How well do first-principles methods describe hexagonal WSi2 (P6222)?

### Density
| source | value | notes |
|---|---|---|
| hybrid DFT (HSE06) | 10 g/cm³ | calculated |
| DFT (PBE) | 9.754 g/cm³ | calculated |
| DFT (PBEsol) | 9.97 g/cm³ | calculated |
| DFT (r2SCAN) | 9.96 g/cm³ | calculated |
| r2SCAN+rVV10 | 10.01 g/cm³ | calculated |
| expt. | 10.12 g/cm³ | CrSi2 type (C40), X-ray density |

### Lattice constant c
| source | value | notes |
|---|---|---|
| DFT (PBE) | 6.646 Å | calculated |
| DFT (PBEsol) | 6.605 Å | calculated |
| DFT (r2SCAN) | 6.612 Å | calculated |
| expt. | 6.414 Å | hexagonal |
| expt. | 6.415 Å | hexagonal C40, metastable phase |

### Lattice constant a
| source | value | notes |
|---|---|---|
| DFT (r2SCAN) | 4.581 Å | calculated |
| DFT (PBE) | 4.615 Å | calculated |
| DFT (PBEsol) | 4.578 Å | calculated |
| expt. | 4.614 Å | CrSi2 type, hexagonal, 300 K |
| expt. | 4.61 Å | hexagonal C40, metastable phase |